At the DFT-r2SCAN level, Cr2MnSi [Immm, No. 71] shows an ε_2^inter(3 eV) of 26 and an ε_2^inter(5 eV) of 11.
At the DFT-r2SCAN level, AgTi4S8 [C2/m, No. 12] shows a real dielectric function ε_1(633 nm) of 7.3 and an ε_2 at 633 nm of 8.3.
At the DFT-r2SCAN level, YBiCu2O2Se2 [P4mm] shows a first-neighbor distance r(Y–O) of 2.26 Å, a first-neighbor distance r(Bi–O) of 2.30 Å and a first-neighbor distance r(Cu–Se) of 2.48 Å.
At the DFT-r2SCAN level, Ni4PdPt5 [Pmmm, No. 47] shows a calculated bandgap energy of 0.00 eV.